| Formula | Space group | Functional | Remark | Net magnetic moment [μB/atom] |
|---|---|---|---|---|
| Fe$_8$Y$_{23}$SbO$_{48}$ | P1 | r2SCAN+U | the magnetic order is undecided | 0.50 |